Mg2SnSiN4 (I-4), (100) surface, 4.7 Å film by GGA-PBEsol => mean distance to the nearest neighbour 1.898 Å, distance between the film's outermost nuclei 2.515 Å, shortest distance between two atoms 1.748 Å
(100)-oriented tetragonal IrCo2Pt surface (I-4m2), 7.3 Å slab by GGA-PBE => density of states within about 0.2 eV of the Fermi level 1.522 states/eV per atom, spin polarisation near the Fermi level -30.15 %, largest spin moment on one atom 1.869 μB
orthorhombic ordered Hf0.75Zr0.25N (Imm2) by GGA-PBE => density of states within about 0.4 eV of the Fermi level 0.240 states/eV per atom
(110)-oriented InSb surface, 7.0 Å slab by LDA => electron affinity 4.45 eV [experiment: electron affinity = 4.59 eV (single crystal, (110) face, photoelectric threshold minus gap)]